Simulation summary

When (cyclopentadienyl)tris(dimethylamido)zirconium adsorbed on a full inhibitor layer of butanethiol (bound by BuSH + OH* → C4H9S* + H2O; 3.3 per nm²) on amorphous HfO2 with 6.7 OH per nm² (1.19 nm² cell, gas at 10 Pa) is calculated with transition-state theory on r²SCAN+rVV10 (remark: not checked against measurements; one patch of a glass that a learned potential made; with estimated vibrations), the log₁₀ of the equilibrium fractional surface coverage of the undissociated molecule at 250 °C, reactions excluded is -8.2.